- MoRu2Al [Fm-3m]: PBE volume per atom 14.3 Å³/atom
- Fe3Pd3CoMn [No. 25]: SevenNet-l3i5 (machine-learned potential) volume per atom 13.5 Å³/atom
- B1 ScN: MACE-MPA-0 (machine-learned potential) speed of sound (longitudinal, polycrystalline) 9.839 km s⁻¹, vt (polycrystal) 6.218 km s⁻¹, Debye temperature from elastic constants 901.9 K; vs lab value: Debye temperature 721 K
- Co2Ti2SiGe [P-6m2]: PBEsol magnetization M 0.41 μB per atom